{"formula": "K2GeF6", "sg": "No. 164", "case": "-0.75% uniaxial strain along [0001]", "xc": "r²SCAN", "effective mass of electrons [mₑ]": 0.69}